First-principles data

wurtzite gallium antimonide, (11-20) surface plane, 12.8 Å thin film | DFT-LDA | mean NN distance: 2.601 angstrom | separation of the film's two opposite outermost atomic planes: 11.10 angstrom | minimum atomic pair distance r_min: 2.577 angstrom
LuYO3 [P3m1] | DFT (PBEsol) | atomic volume: 12.7 Å3/atom